First-principles data

transition-state theory on rev-vdW-DF2//r²SCAN+rVV10 (no better than guessing on published processes) gives the initial uptake of tricarbonyl(trimethylenemethane)ruthenium after the inhibitor acetylacetone (enol) (100 Pa; a full layer wherever it stays) on bare C54-TiSi2(001) vs. a-SiO2 (4.1 OH/nm²) (p_precursor = 10 Pa) (remark: this method missed its lab check on sticking probabilities; first steps on ideal surfaces, not a film's selectivity; one patch of a glass that a learned potential made; the limits are for a further step that takes 1 s or no time; the reference surface relaxed to a lower form; the slab has a lower form; this approach missed its lab check on selectivity; uptake on TiSi2(001) is rough) a lower bound of log10 of the TiSi2(001)-to-SiO2 uptake-rate ratio at 150 °C of -25.5, a lower bound of log10 of the TiSi2(001)-to-SiO2 uptake-rate ratio at 250 °C of -21.0, a lower bound of log10 of the TiSi2(001)-to-SiO2 uptake-rate ratio at 350 °C of -17.7, a log10 of the TiSi2(001)/SiO2 uptake rate ratio, upper limit, at 150 °C of -21.2, a log10 of the TiSi2(001)/SiO2 uptake rate ratio, upper limit, at 250 °C of -15.1 and a log10 of the TiSi2(001)/SiO2 uptake rate ratio, upper limit, at 350 °C of -10.7.